{"formula": "SnGe5Se3Te3", "sg": "Cm", "case": "Sb substituting for Se (next to 6 Ge), 1 in 9", "xc": "SG4", "calculated energy gap between occupied and unoccupied states [eV]": 0.000}
{"formula": "Mg1 S3 Sr2(10-10) slab", "sg": "P-3m1", "case": "10.5 Å film", "xc": "r²SCAN+D3(BJ)", "electron affinity χ [eV]": 2.6}
{"formula": "MgScNi", "sg": "P4/mmm", "case": "neutral Sc vacancy, 24-atom cell", "xc": "DFT (LDA)", "mean density of states in a window of roughly ±0.4 eV centred on E_F [states/eV per atom]": 0.644}
{"formula": "Ag1 Cl5 K4(100) slab", "sg": "I4", "case": "9.5 Å film", "xc": "DFT-HSE06", "electron affinity χ [eV]": 1.6}
{"formula": "Y2CuAl3", "sg": "P3m1", "case": "Ag substituting for Cu, 1 in 4", "xc": "MS-PBEl", "remark": "doubtful: it includes the strain energy of another functional's geometry", "substitutional energy [eV]": -0.2}
{"formula": "As4 Ga2 In3 Sb1", "sg": "Cm", "xc": "PET-OMat-S (machine-learned potential)", "arithmetic mean of the Voigt and Reuss shear moduli [GPa]": 27.79, "VRH Young's modulus [GPa]": 70.25, "Poisson's ratio (Hill)": 0.264, "Vickers hardness (empirical model) [GPa]": 4.196, "longitudinal wave velocity of the polycrystalline aggregate [km/s]": 4.048, "isotropic aggregate V_S [km/s]": 2.292}
{"formula": "Ca1 P2 Rh2", "sg": "I4/mmm", "case": "point defect As_P, 25% As", "xc": "WC", "mean density of states in a window of roughly ±0.4 eV centred on E_F [states/eV per atom]": 0.571}
{"formula": "Al3 Ba1 H3 Ra2 Si3", "sg": "R3", "xc": "PET-MAD-S 1.6 (machine-learned potential)", "isotropic aggregate V_S [km/s]": 2.528, "Debye characteristic temperature from elastic data [K]": 295.2}
{"formula": "Ba1 Ca1 Mg1 Te3", "sg": "Cmcm", "case": "point defect Ca_Mg⁰, 36-atom cell", "xc": "DFT-r2SCAN", "calculated widest band gap in the vicinity of the Fermi level [eV]": 1.922, "calculated energy gap between occupied and unoccupied states [eV]": 1.922}
{"formula": "In1 Pt1 Zn1", "case": "(110)-oriented slab, about 11 Å thick, with Al for the outermost In", "xc": "DFT-r2SCAN", "mean density of states in a window of roughly ±0.2 eV centred on E_F [states/eV per atom]": 0.441}
{"formula": "WTe3O12", "sg": "R-3", "xc": "DFT (LDA)", "remark": "doubtful: it includes the strain energy of another functional's geometry", "mixing energy relative to TeO₃ and WO₃ in the R-3c structure [meV per atom]": -0.034}
{"formula": "Al1 Cd3 Pd12", "sg": "Im-3m", "xc": "LAK", "remark": "doubtful: it includes the strain energy of another functional's geometry", "mixing energy relative to Pd₃Cd and Pd₃Al in the Pm-3m structure [meV per atom]": 9.203}